First-principles data

AlMeCl2 adsorbed on bare Rh(111), coverage 1.01 per nm², intact by rev-vdW-DF2 => length of the shortest adsorbate-to-surface Al-Rh bond 2.45 Å
Al(C2H5)2F adsorbed on Al/Rh-terminated RhAl(110) by rev-vdW-DF2 => d(Al_ads–Rh_surf), shortest 2.51 Å, shortest bond from adsorbate Al to surface Al 2.75 Å, d(C_ads–Rh_surf), shortest 2.30 Å, d(F_ads–Al_surf), shortest 1.91 Å, largest Al-C bond length inside the adsorbate 2.26 Å, maximum C-C bond length within the adsorbate 1.54 Å